Simulation summary

At the RPBE//rev-vdW-DF2 level, an adlayer of SiH3 on Mo/Si-terminated tetragonal MoSi2(110) (1.25 nm² cell) (remark: not checked against measurements) shows a ΔE_f per adsorbate at 0.8 nm^-2 vs. SiH₄(g) and H₂(g), mean of -0.51 eV, a ΔE_f per adsorbate at 2.4 nm^-2 vs. SiH₄(g) and H₂(g), mean of -0.50 eV, a ΔE_f per adsorbate at 3.2 nm^-2 vs. SiH₄(g) and H₂(g), mean of -0.49 eV, a ΔE_f per adsorbate at 4.0 nm^-2 vs. SiH₄(g) and H₂(g), mean of -0.49 eV, a ΔE_f per adsorbate at 4.8 nm^-2 vs. SiH₄(g) and H₂(g), mean of -0.41 eV and a ΔE_f per adsorbate at 5.6 nm^-2 vs. SiH₄(g) and H₂(g), mean of -0.36 eV.